## In₅Ga₂P₅As₂ in Cm, no. 8, Zn dopant on a Ga site (next to 4 P), 1-in-6 replacement
DFT (r2SCAN) results
remark: doubtful
substitution energy: 0.8 eV

## ordered Hf₀.₅Ti₀.₅SSe in P3m1, no. 156, As dopant on a S site (site 2 of 4), 1-in-12 replacement
r2SCAN+D3(BJ) results
substitution energy: 2.8 eV

## ScRhPtSn in I4̄m2, no. 119, Ag dopant on a Rh site, 1-in-8 replacement
DFT-PBEsol results
substitution energy: 1.4 eV

## Mg5Zn in R32, Al substituting for Zn, 1 in 8
DFT (r2SCAN) results
substitution energy: 0.1 eV

## Hf4ZrN4 in I4/m, W substituting for Hf, 1 in 16
DFT-PBEsol results
substitution energy: 3.0 eV

## SrHfO₃ (strontium hafnate) in Cmcm, no. 63, In dopant on a Sr site (4-fold site), 1-in-8 replacement
hybrid DFT (HSE06) results
remark: doubtful: it includes the strain energy of another functional's geometry
substitution energy: 5.4 eV

## In6GaP3As4 in R3m, Te substituting for As (site 4 of 4), 1 in 16
DFT-PBEsol results
remark: doubtful
substitution energy: 0.3 eV

## ScIn2GaN4 in R3m, Mg substituting for In (site 2 of 2), 1 in 8
PET-OMAD-S (machine-learned potential) results
substitution energy: -1.7 eV